First-principles data

formula, symmetry, system, method, result
Pt2ZrS2Te4, "P3m1, No. 156", +2.25% biaxial strain in the (0001) plane, optB88-vdW, density of electronic states g(E) within roughly 0.2 eV on either side of the Fermi level 0.488 states/eV per atom; E_strain 9.215 meV per atom; mean in-plane stress σ∥ (positive = tensile) 2.524 GPa
Cu2PbSrO2Se2, "P3m1, No. 156", -, optPBE-vdW, density of electronic states g(E) within roughly 0.2 eV on either side of the Fermi level 0.856 states/eV per atom